DFT results

With HSE06 on r²SCAN geometries, we obtain for an In atom (with a share of the trapped electrons; neighbours O at 2.04, 2.08, 2.18 and 2.24 Å; H at 2.27 Å; nearest metal In at 2.97 Å; 2.27 Å from the defect) at an O vacancy holding one H (charge -1; as H on metal; the missing O was bonded to 1 In, 2 Ga and 1 Zn; nearest metals Ga at 1.8 Å, Ga at 2.2 Å, In at 2.5 Å, Ga at 3.0 Å and Zn at 3.2 Å) in amorphous oxide with a metal composition of In:Ga:Zn = 3:2:1 (remark: such values missed their lab check, which had only other elements; a learned potential made the glass; it may ionize in a larger cell; metals trap two of the electrons, and in HSE06 such forms are almost never as stable as charge +1; includes a lasting rearrangement of the glass; the sign means little, as η is near 1) a ¹¹⁵In quadrupolar coupling constant C_Q of -357 MHz and a quadrupole asymmetry parameter η of 0.86.